Computed values

With r²SCAN+rVV10, we obtain for amorphous Sn0.48Ga0.29In0.23O1.74 (remark: a learned potential made the glass) a dens. of 6.228 g/cm³, a Young modulus of 117 GPa, a mean number of nearest neighbours around a cation of 5.41, a mean bond length of 2.041 Å and an energy of formation ΔEf of -1.81 eV atom⁻¹.